Simulation summary

| Compound | Symmetry | Theory | Elastic Debye temperature [K] |
|---|---|---|---|
| tetragonal YZr2Zn | P4mm, #99 | GGA-PBEsol | 276.1 |